Compound; Space group; Case; Method; Remark; Result
CN adsorbed on the θ-phase CuAl2 (101) surface, Al/Cu-terminated; -; 1.41 nm² cell; rev-vdW-DF2; "not checked against measurements; the surface itself rearranges; at best metastable in rev-vdW-DF2; may be far too high, as forms that rebuild the surface were set aside"; "adlayer energy of formation normalized per adsorbate, 7.8 adsorbates per nm², reference gases CH4, NH3 and H2 2.47 eV; adlayer energy of formation normalized per adsorbate, 8.5 adsorbates per nm², reference gases CH4, NH3 and H2 2.56 eV"
ordered Hf0.5Zr0.5O2; Pc, monoclinic; substitutional fluorine impurity at the oxygen site complexed with a substitutional silicon impurity at the hafnium site, polar orthorhombic phase, Hf and Zr in alternate (001) planes, charge 0, spin 1/2, on the O site with 2 Hf and 1 Zr at a mean 2.11 Å, about C1 symmetry, nucleus: Zr with 7 O at 2.10 to 2.29 Å, 3.3 Å from the atom with the most spin; HSE; "this charge is never the stable one; the isotropic part lacks core polarization"; ⁹¹Zr dipolar hyperfine term T (A∥ = a_iso + 2T) -0.87 MHz
MoF6 + bare TiN(111) (Ti-terminated) system; -; coverage 1.08 per nm², intact; r2SCAN+rVV10; "the slab's magnetism is unchecked; the slab's magnetism is probably much exaggerated; at best metastable, as a reacted form is lower in r2SCAN+rVV10"; "E_def(surface) 0.11 eV; molecular deformation energy on adsorption 2.71 eV; adsorbate-surface interaction energy E_int at the adsorbed geometry -7.36 eV; nonlocal correlation contribution to the adsorption energy (dispersion) -0.29 eV"
normal Ge-O bond close to the Ge(001)/GeO2 interface; -; 1.4 Å into the amorphous GeO2 from interface 1, total charge 0, reaction: among the atoms of Ge-O + H2O, a step that breaks Ge-O and O-H and forms Ge-O and O-H; RPBE; "one path at one site in one model; not checked against measurements"; reaction energy 0.46 eV
hydroxylated anatase TiO2(001) with 4.7×10¹⁴ cm⁻² terminal OH groups; -; reaction O-H* + TiBr4 → O-TiBr3* + HBr (first ligand exchange), 1.28 nm² cell; RPBE//r2SCAN+rVV10; "not checked against measurements; other bonds change too"; adsorption energy of the reactant before it reacts (negative values mean binding) 0.45 eV
monolayer ZrOF2 (NbOI2 type); -; in a form with no polar shift, on its own relaxed lattice; DFT-LDA; "not checked against measurements; it has no polar well"; energy change on going from the polar form to this one 0.0 meV per 8-atom cell
aqueous cleavage of the B-O bond of B(OH)2-OPO(OH)2 (a cluster model of borophosphosilicate glass) by water (helped by H3PO4); -; 3 further explicit waters, etchant at 1 mol/L, associative path; PBE0-D3(BJ)/SMD//B3LYP-D4; this method missed its lab check; free energy of the pre-reaction complex with respect to the isolated reactants at 25 °C -19.5 kJ mol⁻¹
oxygen vacancy near the interface between amorphous Al2O3 and ZnO(11-20); -; 5.3 Å into the amorphous Al2O3 from interface 1, at a site bonded to 3 Al, Fermi level at the VBM of ZnO, against O2 molecules; r²SCAN; "one site in one model; not converged with the cell's size; not checked against measurements"; formation energy for a defect charge of +1 4.62 eV
VN; P-6m2; Cd migration by the interstitial mechanism; r²SCAN; not checked against measurements; "migration energy in the (001) plane 1.45 eV; upper bound on the migration barrier for three-dimensional diffusion 1.74 eV; transition-state solution energy of Cd, highest saddle, vs. elemental bulk Cd 17.42 eV"
anatase TiO2 co-doped with 1 Gd and 1 Ta on Ti sites per 16 formula units; -; lowest arrangement found, stress-free, space group P1, the ideal anatase cell's axes a ≤ b; GGA-PBEsol; "not checked against measurements; the cell is polar, so this may be a frozen ferroelectric's response; includes local shifts around the defects"; ionic contribution to the polarization based on formal charges 3.2 μC/cm²
α-cristobalite SiO2(101) with 4.9 single silanols per nm²; -; band of the O-H stretch of weakly hydrogen-bonded OH bonded to Si (2 modes per cell) at the reacting site after the step O-H* + HfCl4 → O-HfCl3* + HCl, 1.6 nm² cell; GGA-PBEsol; the product may have lower forms; average length of the bonds undergoing the stretching vibration 0.978 Å
Pd₁ on H-passivated diamond(111) (one H per top C atom); -; -; rev-vdW-DF2; the same calculation in r2SCAN+rVV10 missed its lab check on metal adatoms; adatom binding energy relative to the free atom (negative = bound) -0.950 eV